DFT results

- Ba2NiP (R3m): mBEEF calculated band gap 0.00 eV
- CdZn2STe2 (Cm): r2SCANh calculated band gap 1.60 eV
- HfZrTaSe6 (R3): rev-vdW-DF2 calculated band gap 0.00 eV
- LaIrPdGa2 (P4/nmm), (100) surface, 8.5 Å film: MS0 calculated band gap 0.00 eV
- LiCrSe2(11-20) (R-3m), 11.0 Å film: DFT-HSE06 calculated band gap 0.77 eV
- ScRuNiSi2(100) (I-4m2), 11.5 Å film: DFT-r2SCAN calculated band gap 0.00 eV
- Cu5Al, film with its surfaces parallel to the (10-10) planes, about 8 Å thick ({11-20} on the underlying hexagonal axes), with Ru for the outermost Cu: DFT-PBEsol calculated band gap 0.00 eV
- PuZnGa (Imma): DFT (LDA) calculated band gap 0.00 eV
- HfPTe (Immm), (100) surface, 10.8 Å film: DFT-r2SCAN (remark: doubtful: the gap is so narrow that the bands may be crossed or inverted) calculated band gap 0.06 eV
- NbGaF6 (Fm-3m): DFT-PBEsol calculated band gap 3.17 eV
- TiMo3(100) (Cmmm), 9.4 Å film: DFT-HSE06 calculated band gap 0.00 eV
- NbVO4 (Pmc2_1): DFT-HSE06 calculated band gap 2.16 eV
- Mo2ReSSe5 (Cm), atomically thin sheet, 1 layer: r2SCAN+SOC calculated band gap 0.00 eV
- ordered Ga0.5Al0.5As0.25Sb0.75 (Cm): DFT-HSE06 calculated band gap 1.03 eV
- YAlN2(100) (Pna2_1), 11.9 Å film: DFT-HSE06 calculated band gap 2.25 eV
- Fe2HfSi2(010) (Pbcm), 3.5 Å film: TM (remark: doubtful) calculated band gap 0.00 eV
- HfSnS4 (C2/c), sheet, 2 layers: HSE06+D3 calculated band gap 1.92 eV
- Zr2N (I41/amd), (001) surface, 9.5 Å film: MS1 calculated band gap 0.00 eV
- LuClBr2 (C2/m): r2SCAN+D3(BJ) calculated band gap 4.51 eV
- RaAg2SiSe4(010) (I222), 10.9 Å film: DFT-HSE06 calculated band gap 2.06 eV
- LaZnAl (Pnma): DFT-r2SCAN calculated band gap 0.00 eV
- Ba2LuWO6 (Fm-3m), (110) surface, 8.8 Å film: N12 calculated band gap 0.00 eV
- ordered EuZn2Si1.5Ge0.5 (Amm2): PBEsol+D3(BJ)+U calculated band gap 0.00 eV
- ordered RbCuMnTe0.5S1.5 (C2): DFT-HSE06 (remark: not the ground state) calculated band gap 2.15 eV
- SrS3 (Aea2): DFT-PBEsol calculated band gap 0.90 eV
- Tl4ZrTe4 (C2/m): HISS+SOC calculated band gap 0.95 eV
- Sr2Ag2Ga(100) (C2/c), 15.0 Å film: DFT-HSE06 calculated band gap 0.00 eV
- V4Cr5(110) (I4/mmm), 12.2 Å film: HISS calculated band gap 0.00 eV
- Sr2Cu2OSeF2 (P4mm): DSH calculated band gap 2.15 eV
- PtNi8(101) (I4/mmm), 12.8 Å film: DFT-HSE06 calculated band gap 0.00 eV
- ordered Cd0.75Zn0.25S0.5Te0.5(11-20) (P3m1), 10.7 Å film: DFT (LDA) calculated band gap 1.17 eV
- Sc2NiAs (Amm2), (010) surface, 9.1 Å film: DFT-r2SCAN calculated band gap 0.00 eV